Simulation summary

PBEsol on rescaled r2SCAN geometries predicts that one additional C atom incorporated in an amorphous Ta₂N matrix (averaged over supercells, no ZPE correction) (remark: not checked against measurements; a most stable site has a host atom moved to another place, and a lower one may have been missed; an unconverged hop may be higher; for H in metallic glasses such barriers are mostly above the measured ones; a learned potential made the glass) has an activation energy for diffusion Qd of 2.66 eV. rev-vdW-DF2 predicts that the reaction Al(CH3CH(CH2)CH3)3Cl* + Cu* → Al(CH3CH(CH2)CH3)2Cl* + Cu(CH3CH(CH2)CH3)* on Al/Cu-terminated θ-CuAl2(101) (remark: this method missed its lab check; only an estimate, as no saddle converged) has an activation energy Ea (reference: reactants adsorbed separately) of 0.56 eV. r2SCAN gives Er on Li's site in ferroelectric LiTaO3 [R3c] (remark: this charge state isn't settled) a shortest Er–O separation, defect charge +1 of 2.12 angstrom and an off-center displacement of Er (charge state +1) of 0.31 angstrom. binary-encounter-Bethe (BEB) theory on G0W0 levels//ωB97X-D3(BJ) gives gaseous SiH(NMe2) (name: (dimethylamido)hydridosilicon) (remark: not checked against measurements) a total electron impact ionisation cross-section at 10 eV of 0.432 Å², a total electron impact ionisation cross-section at 12 eV of 1.25 Å², a total electron impact ionisation cross-section at 15 eV of 2.64 Å², a total electron impact ionisation cross-section at 20 eV of 5.49 Å², a total electron impact ionisation cross-section at 30 eV of 9.37 Å² and a total electron impact ionisation cross-section at 50 eV of 12.2 Å². ωB97M-V//ωB97X-D3(BJ) gives the gas-phase ligand exchange Al(C2H5)F2 + Zn(C2H5)2 → Al(C2H5)2F + Zn(C2H5)F (remark: not checked against measurements) a ΔHr(T = 298 K) of 74.9 kJ mol⁻¹, a ΔrG(100 °C, 1 bar) of 75.5 kJ mol⁻¹, a ΔrG(200 °C, 1 bar) of 75.6 kJ mol⁻¹, a ΔrG(300 °C, 1 bar) of 75.7 kJ mol⁻¹ and a ΔrG(400 °C, 1 bar) of 75.8 kJ mol⁻¹. HSE06 on r2SCAN geometries predicts that B on Ga's site at the Ga core of the 30° Shockley partial in GaAs [F-43m] (Burgers vector 1/6⟨112⟩, line along ⟨110⟩, glide plane (111), core structure: glide set, with its core atoms paired along the line, one defect per 16.0 Å of line) (remark: the same calculation in r2SCAN missed its lab check in Si) has a dislocation binding energy for a Fermi level 0.42 eV above the valence band maximum, positive if attractive of 0.38 eV and a dislocation binding energy for a Fermi level 1.27 eV above the valence band maximum, positive if attractive of 0.38 eV. r2SCAN+rVV10 gives a free-standing (0001) film of 7 cation layers cut from wurtzite (P63mc) GaN (2×2 cell, with 3 × (OH⁻ added on the positive face and H⁺ added on the negative face), doped with 1 In for Ga per 35 Å² cell, dopants in the middle layers) (remark: not checked against measurements; sensitive to the arrangement of H; the k-mesh can miss a band edge) an ionisation energy of the positively polarised face of 5.07 eV, an ionization potential (IP) of the negative polar face of 4.23 eV, an electron affinity χ of the positively poled surface of 2.95 eV, an electron affinity (EA) on the face with negative polarisation charge of 2.10 eV and a computed energy gap (counting any surface states) of 2.12 eV. BEEF-vdW on rescaled rev-vdW-DF2 geometries predicts that one scandium atom incorporated on the aluminum sublattice of RhAl at 2.2 Å below the Al/Rh-terminated (110) face (remark: the same calculation in rev-vdW-DF2 missed its lab check on pure metals) has a substitution energy of Sc for Al relative to bulk Sc and bulk Al of 0.11 eV and a solute segregation energy (zero at the corresponding site 4.3 Å deep, negative where this site is more stable) of -0.01 eV. rev-vdW-DF2 gives the band of the bend of CH bonded to two C and Hf (mixed with the C-C stretch of CH bonded to two C; C-C stretch of CH3 bonded to C; the 3rd highest in wavenumber of 8 such; one mode per cell) at the reacting site after the step O-H* + Hf(MeCp)2Me(OMe) → O-Hf(MeCp)2(OMe)* + CH4 on hydroxylated α-Al₂O₃(0001) with a bridging OH density of 15.3 nm⁻² (cell covering 1.4 square nanometres) (remark: such values missed their lab check in r2SCAN+rVV10; the product may have lower forms) a harmonic vibrational wavenumber ν̃ of 1192 1/cm. B3LYP-D4/C-PCM with no outer waters predicts that aqueous [Hg(HSO4)(H2O)5]⁺ (octahedral, singlet, ligand bound by 1 sulfuryl O, protonated at sulfuryl O; ligand, in any protonation state: sulfate) has a bond length from Hg to the sulfuryl O of the ligand of 2.457 angstrom, a shortest Hg–O(aqua) bond length of 2.348 angstrom and a Hg–H2O bond length (max) of 2.545 angstrom. r2SCAN predicts that the vanadium nitride VN [Fm3̄m] ([110] tensile deformation with full transverse and shear relaxation) (remark: in r2SCAN the structure is unstable, or nearly so, even before it's strained) has a strain perpendicular to both the pulling direction and [001] at 1% axial extension of -0.4 %, a strain perpendicular to both the pulling direction and [001] at 2.5% axial extension of -1.0 %, a strain perpendicular to both the pulling direction and [001] at 5% axial extension of -2.1 %, a strain perpendicular to both the pulling direction and [001] at 7.5% axial extension of -3.5 %, a strain perpendicular to both the pulling direction and [001] at 10% axial extension of -4.8 % and a strain perpendicular to both the pulling direction and [001] at 12.5% axial extension of -5.7 %. r2SCAN with semicore states predicts that an O atom (bonded to 3 Zn at 1.91 to 2.00 Å) in amorphous In-Zn mixed oxide with a molar In-to-Zn ratio of 1:2 (pristine structure from quench run 4) (remark: such values missed their lab check; a learned potential made the glass) has a ¹⁷O NMR quadrupolar coupling parameter C_Q of 1.95 MHz.